Computed values

Calculations on YSc2Al3N6 [C2/m] (+1% biaxial strain in the (001) plane) with DFT (r2SCAN) yield a mean electron effective mass of 0.39 m_e.
Calculations on Nb6AsP5 [C2] (+3% uniaxial strain along [100], other dimensions held) with DFT (PBE) yield a calculated band gap of 0.0 eV.
Calculations on hexagonal iron monoantimonide (FeSb) [P63/mmc, no. 194] with LDA (VWN) yield a net magnetic moment of 0.6 μB/atom.
With DFT (PBEsol), we obtain for hexagonal RuGe [P63/mmc, no. 194] a volume of 18 Å³/atom.
With DFT (PBEsol), we obtain for Nb2GaC MAX phase [P63/mmc] a formation energy of -0.6 eV/atom.
Calculations on tetragonal Pb3STe2 [I4/mmm, no. 139] with DFT (PBEsol) yield a volume of 31 Å³/atom.
Calculations on trigonal In2GaAlSb4 [P3m1, no. 156] with DFT (PBEsol) yield a formation energy of -0.1 eV/atom.
Calculations on CaAl2ZrO6 [P4/mmm] (on the lattice of SrAl2ZrO6) with HSE06@PBE yield a calculated smallest direct gap of 4.390 eV.